Simulation summary

Calculations on a neutral Cu vacancy in Pd3CuO6 (space group R3) (40-atom cell) with PBEsol yield a near-Fermi-level density of states (DOS, window half-width ≈ 0.4 eV) of 0.494 states/eV per atom. Calculations on an In substitutional on Ga (InGa) (next to 1 N) in Ga3N2P (space group P3m1, No. 156) (on 1 of 12 sublattice sites) with r²SCAN yield a lattice parameter along the a axis of 3.412 Å, a cell parameter along the c axis of 8.571 Å, a d_avg (doped site to nearest atom) of 2.120 Å and a relative variation of the volume per atom of 2.452 %. Calculations on Mn3FeB4 (space group Pm) with r²SCAN yield a polycrystalline longitudinal sound velocity of 8.616 km/s, a vt (polycrystal) of 5.359 km/s and a θD^el of 869.7 K. With HSE06, we obtain for a slab model of the (10-10) surface of Ir3Ti4 (about 13 Å thick, with zirconium in place of the outermost titanium) a calculated energy gap of 0.00 eV. Calculations on a neutral Ni monovacancy (VNi) in layered perovskite NiRb2F4 (28-atom supercell, elemental reference states) with r²SCAN yield a formation energy E_f of 4.42 eV. With r²SCAN, we obtain for a Cl substitutional on S (ClS) (site 1 of 6) in Yb3LaS6 (space group P2_1/m, No. 11) (on 1 of 24 sublattice sites) (remark: doubtful) an energy of substitution of -2.11 eV. With HSE06, we obtain for AlWO4 (space group P2_1/c, No. 14) (remark: doubtful: it includes the strain energy of another functional's geometry) an E_form of -2.34 eV atom⁻¹. Calculations on a Mg substitutional on As (MgAs) in Cu3AsS4 (space group P-43m, No. 215) (on 1 of 4 sublattice sites) with PBEsol yield an energy of substitution of -2.01 eV.